We ran r2SCAN on HSE06 geometries on Mn on B's site in BN (F-43m) (charge -1, spin 5/2, about Td symmetry, nucleus: B with 4 N at 1.56 to 1.57 Å, 3.61 Å from the atom with the most spin, mean of 6 alike) and found that its quadrupole coupling eQVzz/h of ¹¹B is -0.18 MHz and its net spin on the atom (in its Voronoi cell) is 0.001 electrons.